First-principles data

SiO₂ (amorphous, Si-CH₃ surface density 4.1/nm²), MoCl5 adsorbed, A = 1.45 nm² per cell by optB88-vdW//r²SCAN+rVV10 (remark: not checked against measurements; one patch of a glass that a learned potential made; the slab may have a lower form) -> adsorption energy for molecular (undissociated) adsorption, negative if favorable -0.71 eV